We ran r²SCAN on Ag₂P₃O₉ (#193) and found that its net magnetic moment μ is 0.1 Bohr magnetons per atom. We ran r²SCAN on BaAlH5 (Pna21) (remark: signs depend on the cell's orientation) and found that its d15 is -9.8 pC/N, its d24 is -1.6 pC/N, its d31 is 4.8 pC/N, its d32 is 8.8 pC/N and its d33 is -17.4 pC/N. We ran r²SCAN+rVV10 on AgSbS (#62) (remark: may be too low, without LO-TO splitting) and found that its phonon cut-off frequency ν_max is 350 cm^-1. When Sr2Ru3O8 (C2/m) is calculated with r²SCAN, the average phonon frequency of the Sr atoms is 142 cm^-1, the average phonon frequency of the Ru atoms is 242 cm^-1 and the average phonon frequency of the O atoms is 425 cm^-1.